Q: What does r2SCAN ΔSCF on r2SCAN+rVV10 geometries give for an O atom (bonded to 2 H, and to Al of the surface; donating an H bond to O) of intact adsorbed H2O on bare a-Al2O3 (adsorbed at a surface density of 0.90 × 10¹⁴ per cm²) (remark: one small patch, and a learned potential made the glass; at best metastable, as a reacted form is lower)?
A: The O 1s core ionization energy (relative to the vacuum level of the surface with no adsorbate, calibrated using one experimental peak) is 540.05 eV, the O 1s BE shift from the substrate signal is 3.17 eV, the O 1s core-level shift excluding final-state screening, relative to the same line of the substrate is 1.97 eV and the screening component of the substrate-referenced oxygen 1s binding-energy shift is 1.20 eV.

Q: What does r2SCAN+rVV10 give for dried amorphous SiO2 with strained, exposed Si sites, 1.4 free OH/nm² and adsorbed NH3 (adsorbed as the whole molecule, 0.69 per square nanometre) (remark: one small patch, and a learned potential made the glass; the surface is metastable, as it has a lower form)?
A: The shortest interfacial N-Si bond, adsorbate N to substrate Si is 1.90 angstrom and the largest adsorption-induced change in N-H bond length is 0.005 angstrom.

Q: What does HSE06 on r2SCAN geometries give for LiTaO3 (lithium tantalate) [R3c] (LiNbO3 structure, sheared on the (01-12) plane in the [0-111] direction, all other stresses zero) (remark: the same calculation in r2SCAN missed its lab check)?
A: The theoretical shear strength estimated at the r2SCAN peak-stress strain is 13.1 GPa.

Task: estimate the transition-state theory on optB88-vdW//r2SCAN+rVV10 result for the reaction WCl5 → WCl4* + Cl* at a full inhibitor layer of acetylacetone (enol) (bound by Hacac → C5H7O2* + ½ H2; 2.7 per nm²) on bare W(110) slab (1.48 nm² supercell, gas pressure 10 Pa) (remark: not checked against measurements; from a constrained structure, not a true saddle; the adsorbed precursor is ionized, so this holds only at about one per cell; the top may be a constrained point on the way into the layer; with estimated vibrations).
Answer: base-10 logarithm of the unimolecular rate constant from the adsorbed state in s⁻¹ at 400 °C 1.7